Calculated properties

Q: What does HSE06 give for trigonal NbMoCo<sub>4</sub> (No. 164)?
A: The calculated band gap is 0.00 eV.

Task: estimate the HISS result for the (001) monoclinic Au<sub>3</sub>Ag<sub>2</sub>Zn<sub>2</sub> surface (No. 12) (12.6 Å thin film) (remark: doubtful: it includes the strain energy of another functional's geometry).
Answer: specific surface energy 1.26 J/m2

Task: estimate the PBEsol result for Sc3AgIn2 (P-3m1).
Answer: average volume per atom 21.0 Å³/atom

Q: What does PBEsol give for the (010) surface of Y6PSe3S2 (C2/m) (11.8 Å film)?
A: The specific surface energy is 1.06 J/m2.